[r2SCAN] CsCl-type TlLa (1 1 0) surface (space group Pm-3m, cubic), slab thickness = 5.5 Å: surface energy σ = 0.8 J/m^2
[r2SCAN] palladium nickel tin germanide (Pd4Ni4SnGe3) (space group Fmm2, orthorhombic): E_form = -0.4 eV per atom
[HSE06] La-Zn-Ga-Al compound LaZn2GaAl (space group Imm2, orthorhombic), (0 1 0) face, slab thickness = 10.5 Å: electronic density of states near the Fermi level (within about 0.2 eV) = 0.454 states/eV per atom
[optPBE-vdW] ScPdNi4 (space group F-43m): electronic density of states near the Fermi level (within about 0.4 eV) = 1.337 states/eV per atom
[r2SCAN] barium yttrium sulfide (BaY2S3) (space group P-3m1, trigonal), (10-10) face, slab thickness = 6.9 Å: electronic density of states near the Fermi level (within about 0.2 eV) = 0.594 states/eV per atom
[SG4] lithium copper aluminum selenide (LiCuAl2Se4) (space group I-4, tetragonal), Zn-for-Li substitution (Zn_Li), 1-in-8 replacement (remark: doubtful): energy of substitution = 2.5 eV
[PBEsol] InAl3N4 (space group R3m), (11-20) surface, 4.8 Å film: surface energy σ = 2.0 J/m^2
[r2SCAN] Ir2Lu2O7 pyrochlore, neutral Lu-on-Ir antisite (Lu_Ir), supercell of 44 atoms: mean outward NN displacement Δr around the defect = 0.163 angstrom, maximum displacement of a host atom from its unrelaxed position = 0.200 angstrom
[HSE06+D3] Hf5SSe8Te (space group Cm, monoclinic): calculated minimum direct band gap = 1.541 eV
[r2SCAN+rVV10] Ti2CSb (space group R-3m, rhombohedral), neutral Ti-site vacancy (V_Ti), supercell of 28 atoms: electronic density of states near the Fermi level (within about 0.4 eV) = 0.660 states/eV per atom
[PBEsol] Ge3C2 (1 1 0) surface (space group Imm2, orthorhombic), slab thickness = 11.4 Å: E_vac − E_CBM = 4.4 eV
[HSE06] hafnium vanadium fluoride (HfVF6) (space group Fm-3m, cubic), neutral F-site vacancy (v_F), supercell of 32 atoms: mean outward NN displacement Δr around the defect = -0.080 angstrom, maximum displacement of a host atom from its unrelaxed position = 0.173 angstrom
[LDA] MoTaS3Se (space group R3m, rhombohedral): electronic density of states near the Fermi level (within about 0.4 eV) = 0.376 states/eV per atom
[PBEsol] Mg-Ni-Zn compound Mg4NiZn (space group Fmmm, orthorhombic), Ga-for-Zn substitution (Ga_Zn), 1-in-4 replacement: energy of substitution = -0.3 eV
[PBEsol] Ti-Mo-Pt compound TiMo2Pt (space group P42/mmc, tetragonal), neutral Mo-site vacancy (V_Mo), relative to the pure elements, supercell of 32 atoms: E_form = 2.4 eV
[r2SCAN] calcium ruthenium silicide (Ca2RuSi2) (space group C2/m, monoclinic): volume per atom = 21 Å^3/atom
[PBEsol] Y2ZnSn (space group P21/m), (010) surface, 6.3 Å film: electronic density of states near the Fermi level (within about 0.2 eV) = 0.962 states/eV per atom
[MACE-MPA-0 (machine-learned potential)] InGa4BP6 (space group Cm): polycrystalline shear modulus in the Voigt-Reuss-Hill approximation = 38.05 GPa, Young's modulus (Voigt–Reuss–Hill average) = 98.06 GPa, Poisson's ratio (Hill) = 0.289, empirically estimated Vickers hardness = 5.745 GPa, isotropic aggregate VP = 5.638 km/s, isotropic aggregate VS = 3.073 km/s
[r2SCAN+SOC] NbAu2 (space group I4/mmm), (001) surface, 18.1 Å film: electron work function = 4.5 eV
[r2SCAN] SrCa2YSe4 (space group P2/m), neutral Sr interstitial, 32-atom cell: electronic density of states near the Fermi level (within about 0.4 eV) = 0.324 states/eV per atom
[PBEsol] magnesium copper arsenide (MgCuAs) (space group P3m1, trigonal), (11-20) face, slab thickness = 6.2 Å: E_vac − E_CBM = 4.6 eV
[r2SCAN] Be2ZnTe3 (space group Cc), Ag substituting for Zn, 1 in 6: energy of substitution = 1.6 eV
[r2SCAN] Fe4AsPO11 (space group P1, triclinic) (remark: not the ground state): average distance between P and its 4 nearest neighbours = 1.545 angstrom
[PBEsol] Hf2PSe (11-20) surface (space group R3m, rhombohedral), slab thickness = 7.2 Å: electron work function = 4.0 eV